First-principles data

Within r2SCAN+rVV10, a neutral S atom on Si's site in clean strained Si(001)-(2×1), ε<sub>∥</sub> = +3.0% (2.51 nm² surface cell) (remark: this method missed its lab check; a bare dimer is flat rather than buckled in some state; its electronic state is in doubt; on this stretched face a flat dimer may be lower; the dopant has lost some of that site's bonds; the reference's carrier lies at the surface, so it depends on that one's depth) is found to have a segregation energy from layer 9 to layer 4 (between dimer rows), negative if favorable of -0.26 eV and a layer-9-to-layer-6 segregation energy, negative values favour segregation of -0.22 eV.

Within HSE06-D3(BJ)//r2SCAN+rVV10, a neutral Ge atom on C's site in clean diamond(001)-2×1 (1.01 nm² cell) (remark: r2SCAN+rVV10 missed its lab check) is found to have a segregation energy from layer 9 to layer 4 (between dimer rows), negative if favorable of -1.85 eV, a layer-9-to-layer-4 segregation energy, beneath-dimer-row position, negative values favour segregation of 1.47 eV and a layer-9-to-layer-6 segregation energy, negative values favour segregation of -0.09 eV.